orthorhombic ytterbium dihydride (Pnma); r2SCAN; mean net atomic charge of Yb from Bader analysis: 1.44 e; mean net atomic charge of H from Bader analysis: -0.72 e
orthorhombic Hg3In4Cl4 (Amm2); r2SCAN+rVV10; electron effective mass for density of states calculations: 0.59 m_0; effective density of states for electrons at T = 300 K: 1.1e+19 cm^-3; energy of the next conduction band above the lowest one: 0.60 eV; effective mass of holes: 0.67 m_0; density of states effective mass of holes: 1.7 m_0; effective density of states at the valence band edge at 300 K: 5.5e+19 cm^-3
C40 vanadium digermanide (P6_422); r2SCAN; magnetic moment per atom: 0.14 μ_B/atom
triclinic ThSe2I2 (P-1); r2SCAN+rVV10; main component Vzz of the EFG tensor at Th: 1.99 ×10²¹ V/m²; asymmetry parameter η of the Th EFG tensor: 0.70; modulus of the thorium nuclear quadrupole coupling e²Qq/h: 150 MHz; maximum thorium nuclear quadrupole resonance (NQR) frequency: 41.6 MHz